* (2×2) reconstruction of clean InP(111)A, reaction H2S(g) → SH* + H* (dissociative adsorption; SH goes to the In atom and H to the P atom) at two bonded surface atoms (bare In and bare P), 1.80 nm² supercell: ωB97M-V//r2SCAN+rVV10 (remark: r2SCAN+rVV10 missed its lab check on barriers) activation barrier (from the adsorbed state) 0.76 eV, transition-state energy (relative to the separated reactants) 0.32 eV, reverse barrier 1.34 eV
* otherwise H-passivated C(110) diamond surface, reaction H(g) + CH3* → CH2* + H2(g) (abstraction by a radical) at a surface C atom, next to an H-covered C atom, in-plane cell area 1.07 nm²: r2SCAN+rVV10 (remark: this method missed its lab check on barriers) activation barrier (from the adsorbed state) 0.13 eV, transition-state energy (relative to the separated reactants) -0.05 eV, reverse barrier (from the adsorbed products) 0.62 eV, overall barrier (largest rise from any state to a later one, desorption included) 0.13 eV
* bare AlN(10-10) surface, reaction SiH4(g) → SiH3* + H* (dissociative adsorption; SiH3 goes to the Al atom and H to the N atom) at two top atoms that face each other across a trough (bare Al and bare N), 1.23 nm² supercell: r2SCAN+rVV10 (remark: this method missed its lab check on barriers) activation barrier (from the adsorbed state) 0.57 eV, transition-state energy (relative to the separated reactants) 0.02 eV, reverse barrier 1.60 eV
* hydrogenated amorphous SiCN with 21 atomic percent hydrogen (simulated as Si46N32C26H28), reaction Si-H + H2 → Si-H + H2 of one molecule with one Si-H bond, for the bond with the lowest-lying transition state identified: r2SCAN on r2SCAN+rVV10 geometries (remark: barely checked against measurements; the glass is a bond-switching model; this glass's gap and easiest reactions may be those of defects; probably about 0.2 eV too low, to judge by coupled cluster on molecules) activation barrier (from the molecule's lowest state beside the bond) 2.32 eV
* HfF4 (100), ligand transfer F* + SiCl4 → Cl* + SiFCl3, which hands Cl to a top Hf atom (originally bonded to 6 F; already with 2 Cl in place of as many F), 1.52 nm² supercell: rev-vdW-DF2//r2SCAN+rVV10 (remark: r2SCAN+rVV10 missed its lab check on barriers) activation barrier (from the adsorbed state) 1.43 eV, transition-state energy (relative to the separated reactants) 1.14 eV, overall barrier (largest rise from any state to a later one, desorption included) 1.43 eV
* a-SiO2 (4.1 Si-CH3/nm²), etch step (*O)2Si(CH3)2 + HF(g) + NH3(g) → (*O)SiF(CH3)2 + *OH + NH3(g) (HF breaking the Si-O back bond, with NH3 as the proton's relay), Si site, starting coordination 2 O (1.64, 1.65 Å) + 2 C (1.84, 1.85 Å), rupture of the 1.64 Å bond, lateral cell area 1.45 nm²: rev-vdW-DF2//r2SCAN+rVV10 (remark: r2SCAN+rVV10 missed its lab check on barriers; may include the release of crowding strain; one patch of a glass that a learned potential made; one site of one small amorphous model) activation barrier (from the adsorbed state) 0.83 eV, transition-state energy (relative to the separated reactants) -0.37 eV, reverse barrier (from the adsorbed products) 0.70 eV
* bare GaN(10-10), reaction WF6 → WF5* + F* (dissociative adsorption), 0.99 nm² cell: ωB97M-V//r2SCAN+rVV10 (remark: r2SCAN+rVV10 missed its lab check on barriers; a higher saddle may lie on the way; the saddle covers only a later part of the step) activation barrier (from the adsorbed state) 0.18 eV, transition-state energy (relative to the separated reactants) -2.46 eV
* InGaZnO4 with an amorphous structure, reaction Ga-O + CH3OH → Ga-OCH3 + H-O of one molecule with one Ga-O bond, representative Ga–O bond of 1.86 Å, attacked Ga 5-coordinated by O, leaving O bonded to 2 Ga, 1 In and 1 Zn at 91°, 100° and 158° to the bond: PBE0-D3(BJ) on r2SCAN+rVV10 geometries (remark: barely checked against measurements; a learned potential made the glass; other bonds change too; probably about 0.2 eV too low, to judge by coupled cluster on molecules; the search is unsure in glasses with a metal; the attacked bond doesn't fully break) activation barrier (from the molecule's lowest state beside the bond) 0.68 eV